Simulation summary

With r2SCAN on HSE06 geometries, we obtain for Li on Al's site next to Li on Al's site in wurtzite AlN (space group P63mc) (charge -1, spin 1/2, about C1 symmetry, nucleus: N with 1 N at 1.40 Å, 1 Li at 1.95 Å and 2 Al at 1.95 Å, with the most spin) (remark: the ground state is unsure) a ¹⁴N nuclear quadrupole coupling constant of -4.42 MHz and a local spin population from Voronoi analysis of 0.431 electrons.
With HSE06, we obtain for a Mg dopant on a B site neighboring an O dopant on a N site in h-BN (space group P63/mmc, #194) (at the measured lattice, charge -1, spin 1/2, about Cs symmetry, nucleus: N with 3 B at 1.44 to 1.51 Å and 1 Mg at 2.29 Å, 1.51 Å from the atom with the most spin) (remark: the sign means little, as η is near 1) a ¹⁴N nuclear quadrupole coupling constant of -0.56 MHz and an asymmetry parameter η of 0.97.